Simulation summary

optB86b-vdW run on L12 LuPt₃ (Pm3̄m, no. 221) finished: mean density of states in a window of roughly ±0.2 eV centred on EF = 0.736 states/eV per atom